First-principles data

Task: estimate the r2SCAN meta-GGA result for interstitial carbon in zinc-blende gallium arsenide (net spin 2 μB at charge 0 and 1 μB at charge -1) (remark: the spin is unsure; such values missed their lab check).
Answer: reorganisation energy λ for q = 0, starting at the q = -1 equilibrium geometry 0.35 eV and reorganisation energy λ for q = -1, starting at the q = 0 equilibrium geometry 0.45 eV